| formula | space group | theory | result |
|---|---|---|---|
| Pt-Cd-Ga compound Pt₂CdGa | P4/mmm, no. 123 | r²SCAN | planar-surface αs 38 %; Q_LSP (−ε′/ε″) at 633 nm 0.05; optical reflectivity at a wavelength of 633 nm 53 %; light transmittance τv of a layer of thickness 10 nm under daylight illumination 32 % |
| BaSrNi₄P₄ (barium strontium nickel phosphide) | P4/mmm, no. 123 | r²SCAN | planar-surface αs 44 %; Q_LSP (−ε′/ε″) at 633 nm 0.29; optical reflectivity at a wavelength of 633 nm 44 %; light transmittance τv of a layer of thickness 10 nm under daylight illumination 54 %; ΔR between polarizations at 633 nm 29 points; principal plasma energy ratio ħω_p,mid/ħω_p,max 1 |
| Li-Pt-Bi compound Li₅Pt₄Bi₄ | P4̄3m, no. 215 | r2SCAN+rVV10 | planar-surface αs 33 %; principal plasma energy ratio ħω_p,mid/ħω_p,max 1 |
| Th-Zn compound Th₂Zn₁₇ | R3̄m, no. 166 | r²SCAN | planar-surface αs 33 %; Q_LSP (−ε′/ε″) at 350 nm 0.48; optical reflectivity at a wavelength of 350 nm 57 %; light transmittance τv of a layer of thickness 10 nm under daylight illumination 11 %; ΔR between polarizations at 350 nm 3 points; principal plasma energy ratio ħω_p,mid/ħω_p,max 0.89 |
| KZr2Te6 | Immm | r2SCAN+rVV10 | planar-surface αs 59 %; Q_LSP (−ε′/ε″) at 633 nm 0.00; optical reflectivity at a wavelength of 633 nm 33 % |
| Ba-Mg-Ga compound BaMgGa₃ | I4̄m2, no. 119 | r²SCAN | planar-surface αs 43 %; Q_LSP (−ε′/ε″) at 250 nm 1.03; optical reflectivity at a wavelength of 250 nm 61 %; light transmittance τv of a layer of thickness 10 nm under daylight illumination 19 %; ΔR between polarizations at 250 nm 5 points; principal plasma energy ratio ħω_p,mid/ħω_p,max 1 |
| In₄NbMoS₄ (indium niobium molybdenum sulfide) | P6̄m2, no. 187 | r²SCAN | planar-surface αs 35 %; Q_LSP (−ε′/ε″) at 633 nm 0.52; optical reflectivity at a wavelength of 633 nm 60 %; light transmittance τv of a layer of thickness 10 nm under daylight illumination 41 % |
| NiAs-type beryllium telluride | - | r2SCAN+rVV10 | planar-surface αs 57 %; Q_LSP (−ε′/ε″) at 633 nm 0.00; optical reflectivity at a wavelength of 633 nm 50 %; light transmittance τv of a layer of thickness 10 nm under daylight illumination 15 %; ΔR between polarizations at 633 nm 0 points |
| Mg₃Pt₃SnGe₂ (magnesium platinum tin germanide) | I4̄m2, no. 119 | r²SCAN | planar-surface αs 24 %; Q_LSP (−ε′/ε″) at 633 nm 2.65; optical reflectivity at a wavelength of 633 nm 84 %; light transmittance τv of a layer of thickness 10 nm under daylight illumination 58 % |
| In₃NbS₂ (indium niobium sulfide) | P6̄m2, no. 187 | r²SCAN | planar-surface αs 30 %; Q_LSP (−ε′/ε″) at 633 nm 1.11; optical reflectivity at a wavelength of 633 nm 69 %; light transmittance τv of a layer of thickness 10 nm under daylight illumination 38 % |
| PtGaGe (platinum gallium germanide) | F4̄3m, no. 216 | r²SCAN | planar-surface αs 35 %; Q_LSP (−ε′/ε″) at 300 nm 0.61; optical reflectivity at a wavelength of 300 nm 55 %; light transmittance τv of a layer of thickness 10 nm under daylight illumination 30 %; ΔR between polarizations at 300 nm 0 points; principal plasma energy ratio ħω_p,mid/ħω_p,max 1 |
| NiGaSi | F-43m | r²SCAN | planar-surface αs 35 %; Q_LSP (−ε′/ε″) at 532 nm 0.00; optical reflectivity at a wavelength of 532 nm 35 %; light transmittance τv of a layer of thickness 10 nm under daylight illumination 45 %; ΔR between polarizations at 532 nm 0 points |
| TaSeS | P21/m | r²SCAN | planar-surface αs 55 %; light transmittance τv of a layer of thickness 200 nm under daylight illumination 1 % |
| ScNi₂Si₃ (scandium nickel silicide) | I4/mmm, no. 139 | r²SCAN | planar-surface αs 46 %; Q_LSP (−ε′/ε″) at 633 nm 0.00; optical reflectivity at a wavelength of 633 nm 51 %; light transmittance τv of a layer of thickness 10 nm under daylight illumination 28 %; ΔR between polarizations at 633 nm 12 points; principal plasma energy ratio ħω_p,mid/ħω_p,max 1 |
| Pd5HgSe | P4/mmm | r²SCAN | planar-surface αs 37 %; Q_LSP (−ε′/ε″) at 633 nm 0.29; optical reflectivity at a wavelength of 633 nm 62 %; light transmittance τv of a layer of thickness 10 nm under daylight illumination 23 %; ΔR between polarizations at 633 nm 0 points; average interband ε2 from 800 to 2500 nm 50.0 |
| Li3Tl5Sb | P63/mcm | r²SCAN | planar-surface αs 28 %; Q_LSP (−ε′/ε″) at 300 nm 1.66; optical reflectivity at a wavelength of 300 nm 70 %; light transmittance τv of a layer of thickness 10 nm under daylight illumination 20 %; ΔR between polarizations at 300 nm 14 points; principal plasma energy ratio ħω_p,mid/ħω_p,max 0.79 |
| Pd₂B (palladium boride) | P3̄m1, no. 164 | r²SCAN | planar-surface αs 38 %; Q_LSP (−ε′/ε″) at 633 nm 0.00; optical reflectivity at a wavelength of 633 nm 46 %; light transmittance τv of a layer of thickness 10 nm under daylight illumination 36 % |
| ReIn₃P₂ (rhenium indium phosphide) | P6̄m2, no. 187 | r2SCAN+rVV10 | planar-surface αs 31 %; Q_LSP (−ε′/ε″) at 633 nm 0.40; optical reflectivity at a wavelength of 633 nm 68 % |
| Y-In compound Y₂In | P6₃/mmc, no. 194 | r²SCAN | planar-surface αs 50 %; Q_LSP (−ε′/ε″) at 633 nm 0.00; optical reflectivity at a wavelength of 633 nm 49 %; light transmittance τv of a layer of thickness 10 nm under daylight illumination 33 %; ΔR between polarizations at 633 nm 5 points; average interband ε2 from 800 to 2500 nm 23.7 |
| BaPdGe (barium palladium germanide) | P2₁3, no. 198 | r²SCAN | planar-surface αs 50 %; Q_LSP (−ε′/ε″) at 633 nm 0.00; optical reflectivity at a wavelength of 633 nm 48 %; light transmittance τv of a layer of thickness 10 nm under daylight illumination 26 %; ΔR between polarizations at 633 nm 0 points; principal plasma energy ratio ħω_p,mid/ħω_p,max 1 |
| ordered Na₀.₅Li₀.₅In | P4/mmm, no. 123 | r2SCAN+rVV10 | planar-surface αs 15 %; Q_LSP (−ε′/ε″) at 532 nm 4.14; optical reflectivity at a wavelength of 532 nm 66 %; light transmittance τv of a layer of thickness 10 nm under daylight illumination 51 %; ΔR between polarizations at 532 nm 81 points; principal plasma energy ratio ħω_p,mid/ħω_p,max 1 |
| Pd₂InSe₃ (palladium indium selenide) | P3̄m1, no. 164 | r2SCAN+rVV10 | planar-surface αs 43 %; Q_LSP (−ε′/ε″) at 633 nm 0.00; optical reflectivity at a wavelength of 633 nm 53 %; light transmittance τv of a layer of thickness 10 nm under daylight illumination 22 %; ΔR between polarizations at 633 nm 2 points |
| Li5Hg3 | R-3m | r²SCAN | planar-surface αs 19 %; Q_LSP (−ε′/ε″) at 633 nm 1.40; optical reflectivity at a wavelength of 633 nm 78 %; light transmittance τv of a layer of thickness 10 nm under daylight illumination 30 %; ΔR between polarizations at 633 nm 2 points; principal plasma energy ratio ħω_p,mid/ħω_p,max 1 |
| B2 CaCd | Pm-3m | r²SCAN | planar-surface αs 30 %; Q_LSP (−ε′/ε″) at 250 nm 0.92; optical reflectivity at a wavelength of 250 nm 50 %; light transmittance τv of a layer of thickness 10 nm under daylight illumination 38 % |
| Li-Pt-Al compound Li₂PtAl | F4̄3m, no. 216 | r²SCAN | planar-surface αs 20 %; Q_LSP (−ε′/ε″) at 800 nm 1.94; optical reflectivity at a wavelength of 800 nm 85 %; light transmittance τv of a layer of thickness 10 nm under daylight illumination 42 %; ΔR between polarizations at 800 nm 0 points; principal plasma energy ratio ħω_p,mid/ħω_p,max 1 |
| RbAu5 | P6/mmm | r2SCAN+rVV10 | planar-surface αs 42 %; Q_LSP (−ε′/ε″) at 1064 nm 2.12; optical reflectivity at a wavelength of 1064 nm 77 %; light transmittance τv of a layer of thickness 10 nm under daylight illumination 37 %; ΔR between polarizations at 1064 nm 23 points |
| MgInN (magnesium indium nitride) | P3̄m1, no. 164 | r2SCAN+rVV10 | planar-surface αs 42 %; Q_LSP (−ε′/ε″) at 633 nm 0.57; optical reflectivity at a wavelength of 633 nm 62 % |
| Na-Li-Hg compound Na₂Li₃Hg₃ | P6₃/mcm, no. 193 | r²SCAN | planar-surface αs 21 %; Q_LSP (−ε′/ε″) at 633 nm 1.94; optical reflectivity at a wavelength of 633 nm 81 %; light transmittance τv of a layer of thickness 10 nm under daylight illumination 41 %; ΔR between polarizations at 633 nm 7 points; principal plasma energy ratio ħω_p,mid/ħω_p,max 0.78 |
| cubic dizirconium carbide | Fd3̄m, no. 227 | r²SCAN | planar-surface αs 46 %; Q_LSP (−ε′/ε″) at 450 nm 0.00; optical reflectivity at a wavelength of 450 nm 33 %; ΔR between polarizations at 450 nm 0 points |
| Sr₂PbSi₂ (strontium lead silicide) | Cmmm, no. 65 | r²SCAN | planar-surface αs 51 %; Q_LSP (−ε′/ε″) at 350 nm 0.00; optical reflectivity at a wavelength of 350 nm 46 %; light transmittance τv of a layer of thickness 10 nm under daylight illumination 38 %; ΔR between polarizations at 350 nm 24 points; principal plasma energy ratio ħω_p,mid/ħω_p,max 0.77 |
| Ba-Zn-Al compound BaZn₂Al₂ | I4/mmm, no. 139 | r²SCAN | planar-surface αs 40 %; Q_LSP (−ε′/ε″) at 633 nm 0.05; optical reflectivity at a wavelength of 633 nm 55 %; light transmittance τv of a layer of thickness 10 nm under daylight illumination 21 %; ΔR between polarizations at 633 nm 6 points |
| Zr₂Al₄C₅ (zirconium aluminum carbide) | R3̄m, no. 166 | r2SCAN+rVV10 | planar-surface αs 64 %; Q_LSP (−ε′/ε″) at 633 nm 0.00; optical reflectivity at a wavelength of 633 nm 46 % |